Simulation summary

rev-vdW-DF2 gives AlCl* → Al* + Cl* on Al3Sc(111) (Al/Sc termination) a d(Al–Cl) at the transition state for the bond being cleaved of 2.91 angstrom, a ν_imag of the transition state (magnitude, slab frozen) of 70 cm⁻¹, a q_Bader(ads) at the TS of -0.47 e and a ZPE(TS) − ZPE(reactant state) of -0.02 eV.
rev-vdW-DF2 gives Al(CH3)2ClF(ads) → Al(CH3)2F(ads) + Cl(ads) on Al-terminated γ-TiAl(110) a d(Al–Cl) at the transition state for the bond being cleaved of 2.64 angstrom, a ν_imag of the transition state (magnitude, slab frozen) of 59 cm⁻¹, a q_Bader(ads) at the TS of -1.09 e and a ZPE(TS) − ZPE(reactant state) of -0.01 eV.
rev-vdW-DF2 gives AlCl3F(ads) → AlCl2F(ads) + Cl(ads) on RhAl(110) with mixed Al/Rh termination a d(Al–Cl) at the transition state for the bond being cleaved of 2.35 angstrom, a ν_imag of the transition state (magnitude, slab frozen) of 54 cm⁻¹, a q_Bader(ads) at the TS of -0.80 e and a ZPE(TS) − ZPE(reactant state) of -0.02 eV.
rev-vdW-DF2 gives AlH2Cl(ads) → AlH2(ads) + Cl(ads) on CoAl(110) with mixed Al/Co termination a d(Al–Cl) at the transition state for the bond being cleaved of 2.54 angstrom, a ν_imag of the transition state (magnitude, slab frozen) of 72 cm⁻¹, a q_Bader(ads) at the TS of 0.02 e and a ZPE(TS) − ZPE(reactant state) of 0.02 eV.
rev-vdW-DF2 predicts that dissociation of adsorbed AlH(CH3)2Cl into AlH(CH3)2* and Cl* on Al-terminated θ-CuAl2(001) has a d(Al–Cl) at the transition state for the bond being cleaved of 4.25 angstrom, a ν_imag of the transition state (magnitude, slab frozen) of 53 cm⁻¹, a q_Bader(ads) at the TS of -1.16 e and a ZPE(TS) − ZPE(reactant state) of -0.01 eV.
rev-vdW-DF2 predicts that Cl atom transfer from adsorbed AlHCl2 to the Al-terminated RuAl(100) surface, leaving AlHCl* has a d(Al–Cl) at the transition state for the bond being cleaved of 3.40 angstrom, a ν_imag of the transition state (magnitude, slab frozen) of 38 cm⁻¹, a q_Bader(ads) at the TS of -1.82 e and a ZPE(TS) − ZPE(reactant state) of -0.03 eV.
rev-vdW-DF2 predicts that the loss of one Cl atom from adsorbed Al(CH3)3Cl to the Rh(111) surface, leaving Al(CH3)3* and Cl* (remark: an earlier saddle may be higher; the saddle is mainly another motion than the bond's breaking; further bonds break past the saddle) has a d(Al–Cl) at the transition state for the bond being cleaved of 3.39 angstrom, a ν_imag of the transition state (magnitude, slab frozen) of 41 cm⁻¹, a q_Bader(ads) at the TS of -0.37 e and a ZPE(TS) − ZPE(reactant state) of -0.06 eV.
rev-vdW-DF2 predicts that the surface reaction AlCl(ads) → Al(ads) + Cl(ads) on Mo(321) has a d(Al–Cl) at the transition state for the bond being cleaved of 3.05 angstrom, a ν_imag of the transition state (magnitude, slab frozen) of 33 cm⁻¹, a q_Bader(ads) at the TS of -0.04 e and a ZPE(TS) − ZPE(reactant state) of -0.01 eV.
rev-vdW-DF2 gives the reaction AlHCl* → AlH* + Cl* on Ir(111) (remark: the barrier may be far too high, as the path may not begin at the reactant's lowest pose) a d(Al–Cl) at the transition state for the bond being cleaved of 3.71 angstrom, a ν_imag of the transition state (magnitude, slab frozen) of 49 cm⁻¹, a q_Bader(ads) at the TS of 0.96 e and a ZPE(TS) − ZPE(reactant state) of -0.04 eV.
rev-vdW-DF2 predicts that the reaction AlCl* + H* → Al* + HCl* on W(110) has a d(Al–Cl) at the transition state for the bond being cleaved of 3.52 angstrom, a TS Cl···H distance (bond formation) of 1.39 angstrom, a ν_imag of the transition state (magnitude, slab frozen) of 43 cm⁻¹, a q_Bader(ads) at the TS of 0.51 e and a ZPE(TS) − ZPE(reactant state) of -0.05 eV.
rev-vdW-DF2 gives the reaction AlCl* + H* → Al* + HCl* on Al/Ir-terminated IrAl(110) a d(Al–Cl) at the transition state for the bond being cleaved of 3.34 angstrom, a TS Cl···H distance (bond formation) of 1.32 angstrom, a ν_imag of the transition state (magnitude, slab frozen) of 18 cm⁻¹, a q_Bader(ads) at the TS of 1.16 e and a ZPE(TS) − ZPE(reactant state) of 0.00 eV.
rev-vdW-DF2 gives the surface reaction AlCl(ads) → Al(ads) + Cl(ads) on Ru(0001) a d(Al–Cl) at the transition state for the bond being cleaved of 2.66 angstrom, a ν_imag of the transition state (magnitude, slab frozen) of 123 cm⁻¹, a q_Bader(ads) at the TS of 0.57 e and a ZPE(TS) − ZPE(reactant state) of -0.01 eV.
rev-vdW-DF2 gives Al(Me-amd)Cl2* → Al(Me-amd)Cl* + Cl* on the Al/Ni-terminated NiAl(110) surface (Me-amd: N,N'-dimethylacetamidinate) (remark: the saddle has no imaginary mode on a rigid slab; close to its periodic image, so may depend on the cell's size; DFT didn't follow the whole path) a d(Al–Cl) at the transition state for the bond being cleaved of 4.06 angstrom, a q_Bader(ads) at the TS of -0.36 e and a ZPE(TS) − ZPE(reactant state) of -0.03 eV.
rev-vdW-DF2 predicts that the reaction AlHCl* → AlH* + Cl* on Co(0001) (remark: the saddle is mainly another motion than the bond's breaking) has a d(Al–Cl) at the transition state for the bond being cleaved of 2.36 angstrom, a ν_imag of the transition state (magnitude, slab frozen) of 22 cm⁻¹, a q_Bader(ads) at the TS of 0.47 e and a ZPE(TS) − ZPE(reactant state) of -0.01 eV.